First-principles data

| formula | case | method | remark | result |
|---|---|---|---|---|
| low-density amorphous InGaZnO$_4$ (4.75 g/cm³) | In atom (bonded to 4 O; 3.86 Å from the defect) at an O vacancy holding one H (charge +1; as H on metal; the missing O was bonded to 1 Ga and 3 Zn; nearest metals Ga at 1.7 Å, Zn at 2.0 Å, Zn at 2.3 Å, Zn at 2.6 Å and Ga at 3.8 Å) | r2SCAN meta-GGA | such values missed their lab check, which had only other elements; a learned potential made the glass | QCC C_Q for In-115 159 MHz; quadrupolar asymmetry parameter η$_Q$ 0.78 |
| amorphous In-Ga-Zn-O (In:Ga:Zn = 10:1:1) | In atom (bonded to 6 O at 2.14 to 2.25 Å), defect-free quenched configuration #4 | r2SCAN with semicore states | such values missed their lab check, which had only other elements; a learned potential made the glass | QCC C_Q for In-115 144 MHz |
| amorphous In2O3 | In atom (neighbours O at 2.13, 2.15, 2.16 and 2.17 Å; H at 1.89 Å; nearest metal In at 3.25 Å; 1.89 Å from the defect) at an O vacancy holding two H (charge 0; as two H on metals; the missing O was bonded to 4 In; nearest metals In at 2.1 Å, In at 2.4 Å, In at 2.7 Å, In at 2.8 Å and In at 3.5 Å) | HSE06 on r2SCAN geometries | such values missed their lab check, which had only other elements; a learned potential made the glass; includes a lasting rearrangement of the glass | QCC C_Q for In-115 240 MHz; quadrupolar asymmetry parameter η$_Q$ 0.33 |
| amorphous In-Ga-Zn-O (In:Ga:Zn = 4:2:3) | In atom (bonded to 6 O at 2.04 to 2.29 Å), defect-free quenched configuration #4 | HSE06 on r2SCAN geometries | such values missed their lab check, which had only other elements; a learned potential made the glass | QCC C_Q for In-115 -298 MHz |
| amorphous In-Ga-Zn-O (In:Ga:Zn = 3:1:1) | In atom (with a share of the trapped electrons; neighbours O at 2.15, 2.19, 2.27 and 2.31 Å; nearest metal In at 2.78 Å; 1.77 Å from the defect) at an O vacancy holding one H (charge -1; as H on metal; the missing O was bonded to 3 In; nearest metals In at 1.8 Å, In at 2.0 Å, In at 2.5 Å, Zn at 2.6 Å and In at 3.6 Å) | r2SCAN meta-GGA | such values missed their lab check, which had only other elements; a learned potential made the glass; metals trap two of the electrons, and in HSE06 such forms are almost never as stable as charge +1 | QCC C_Q for In-115 -208 MHz; quadrupolar asymmetry parameter η$_Q$ 0.62 |